Calculated properties

| compound | space group | method | remark | result | observed |
|---|---|---|---|---|---|
| Na2ZnOF2 | No. 36 | DD-r2SCANH with spin-orbit coupling | - | excess of the least direct gap over the band gap by DD-r2SCANH 0.02 eV | - |
| Tl5Te2Cl | No. 140 | r2SCAN+rVV10 | - | bulk modulus 26 GPa | - |
| Sc3B4 | Immm | r²SCAN | - | largest atomic moment 0.20 μB; magnetisation 0.12 T; size of the spin polarisation at Fermi level 42 %; lead of parallel spins over the best other order 12.9 meV per magnetic atom | - |
| half-Heusler MnCoSb | F-43m | r²SCAN | - | volume 16.6 Å³ per atom | - |
| LaCr3As3 | Pnma | r2SCAN+rVV10 | - | formation energy -0.65 eV per atom | - |
| Be2PN3 | No. 36 | r²SCAN | - | density 3.23 g/cm³; cohesive energy 5.39 eV/atom | - |
| GaGeBi2 | P3m1 | r2SCAN+rVV10 | - | net magnetic moment 0.00 μB per atom | - |
| Nb2V10Au3Hg | No. 42 | r²SCAN | - | theoretical band gap 0.00 eV | - |
| Y2FeS4 | No. 2 | r2SCAN+rVV10 | - | density 4.01 g/cm³; energy above competing phases 50 meV/atom; cohesive energy 5.54 eV/atom; states at Fermi level 0.17 per eV per atom | - |
| Li2NiMo3N6 | P6322 | r²SCAN | - | volume 9.3 Å³ per atom | - |
| RuPoBr6 | No. 163 | r2SCAN+rVV10 | - | density 5.40 g/cm³; energy above competing phases 34 meV/atom; cohesive energy 2.68 eV/atom | - |
| Cs4SiBr3 | No. 111 | HSE | - | theoretical band gap 1.48 eV | - |
| Mg6Sc7Ti5S24 | No. 164 | r²SCAN | the magnetic order is undecided | net magnetic moment 0.12 μB per atom | - |
| In2Ta2O5 | No. 44 | r²SCAN | - | density 7.27 g/cm³; energy above competing phases 134 meV/atom; cohesive energy 6.15 eV/atom; states at Fermi level 0.12 per eV per atom | - |
| MoNiIrSi2 | No. 11 | r²SCAN | the magnetic order is undecided | largest atomic moment 0.17 μB; magnetisation 0.00 T; size of the spin polarisation at Fermi level 0.00 %; lead of parallel spins over the best other order -1 meV per magnetic atom | - |
| ZrFe4Al8 | No. 139 | r²SCAN | - | largest atomic moment 1.89 μB; magnetisation 0.40 T; size of the spin polarisation at Fermi level 8 %; lead of parallel spins over the best other order 14 meV per magnetic atom | - |
| LiCo5Mn6Si12N24 | No. 1 | r²SCAN | - | largest atomic moment 3.82 μB; magnetisation 0.09 T; lead of parallel spins over the best other order -193 meV per magnetic atom | - |
| CdMn4Se5 | No. 63 | r2SCAN+rVV10 | - | net magnetic moment 0.00 μB per atom | - |
| TiW4Si3 | No. 140 | r²SCAN | - | bulk modulus 261 GPa | - |
| CuTi2SbO6 | No. 8 | r2SCAN+rVV10 | - | formation energy -2.30 eV per atom | - |
| Mn5Al2Si3 | No. 4 | r²SCAN | - | largest atomic moment 2.73 μB; magnetisation 1.12 T; size of the spin polarisation at Fermi level 71 %; lead of parallel spins over the best other order 30 meV per magnetic atom | - |
| Ag2AlSn3Ge3 | Pmma | r²SCAN | - | density 6.09 g/cm³; energy above competing phases 58 meV/atom; states at Fermi level 0.11 per eV per atom | - |
| Sc2RhIr11Sn2B2 | No. 123 | r²SCAN | - | bulk modulus 269 GPa | - |
| TiMoMn4 | No. 216 | r²SCAN | - | bulk modulus 102 GPa | - |
| Sr2CuO3 | No. 71 | r²SCAN | - | formation energy -2.32 eV per atom | - |
| CaY2Po4 | P2/c | r2SCAN+rVV10 | - | density 6.83 g/cm³; energy above competing phases 7 meV/atom; cohesive energy 4.38 eV/atom | - |
| Mo4RuB4 | No. 12 | r²SCAN | - | volume 10.8 Å³ per atom | - |
| MgHf2Ta2N6H2 | R-3m | r²SCAN | - | theoretical band gap 0.67 eV | - |
| FeMoO4 | No. 65 | r2SCAN+U | - | formation energy -1.86 eV per atom | FeMoO4 (phase not stated): formation enthalpy = -1074 kJ/mol, or -1.855 eV/atom |
| ZnHf2O5 | No. 9 | r²SCAN | - | volume 12.5 Å³ per atom | - |
| avicennite (Tl2O3) | - | r²SCAN | - | net magnetic moment 0.00 μB per atom | - |
| Rh2WO6 | No. 150 | r2SCANh | - | theoretical least direct gap 2.31 eV; theoretical band gap with spin-orbit coupling 2.15 eV; density 8.49 g/cm³; energy above competing phases 17 meV/atom | - |